Simulation summary

| Compound | Space group | Method | Energy offset ΔE to the next same-spin valence band [eV] |
|---|---|---|---|
| NaCu$_{2}$(SO$_{4}$)$_{2}$(OH)·H$_{2}$O | Cm, monoclinic | r2SCAN | 0.28 |
| CsBa$_{2}$Co$_{2}$F$_{11}$ | I$\bar{4}$m2, tetragonal | r2SCAN+U | 0.00 |
| SrIrO$_{4}$ | Cmc2$_{1}$, orthorhombic | r2SCAN | 0.00 |
| Suzuki-type Na$_{6}$MnBr$_{8}$ | - | r2SCAN+U+rVV10 | 0.08 |
| SrCr$_{2}$O$_{4}$ | Pmmn, orthorhombic | r2SCAN+U | 0.00 |
| K3NaTc2O8 | C2/m | r2SCAN | 0.05 |
| Rb2GdYTe4 | P-3m1 | r2SCAN+rVV10 | 0.00 |
| Li$_{2}$AgReCl$_{8}$ | P2/m, monoclinic | r2SCAN+rVV10 | 0.17 |
| trigonal RaFeAtO6 | P312 | r2SCAN+U | 0.05 |
| AgSbAsO6 | C2/c | r2SCAN | 0.39 |
| Rb2AgYbCl6 | Fm-3m | r2SCAN+rVV10 | 0.00 |
| HgSbF$_{6}$ | P4$_{2}$/mcm, tetragonal | r2SCAN | 0.00 |
| RbTlCuCl$_{4}$ | P2$_{1}$/m, monoclinic | r2SCAN+rVV10 | 0.01 |
| Sc$_{2}$CrVO$_{6}$ | R3, rhombohedral | r2SCAN+U | 0.00 |
| Na$_{4}$PaF$_{10}$ | P4/m, tetragonal | r2SCAN | 0.00 |
| ZnNiHfO$_{4}$ | Imma, orthorhombic | r2SCAN+U | 0.16 |
| Ca$_{3}$Mn$_{2}$O$_{6}$ | I4/mmm, tetragonal | r2SCAN+U | 0.03 |
| Mg4MnSe5 | Cm | r2SCAN+rVV10 | 0.00 |
| Cs$_{2}$KUTe$_{4}$ | P2/m, monoclinic | r2SCAN+rVV10 | 0.23 |
| barium cobalt vanadate (BaCo$_{2}$V$_{2}$O$_{8}$) | R$\bar{3}$, rhombohedral | r2SCAN+U | 0.34 |
| CoCrO4H2 | P-3m1 | r2SCAN+U | 0.00 |
| CuSnF$_{6}$ | P$\bar{1}$, triclinic | r2SCAN | 0.80 |
| Rb$_{2}$TcBr$_{2}$Cl$_{4}$ | I4/mmm, tetragonal | r2SCAN+rVV10 | 0.00 |
| ZnCo$_{4}$O$_{8}$ | C2/m, monoclinic | r2SCAN+U | 0.17 |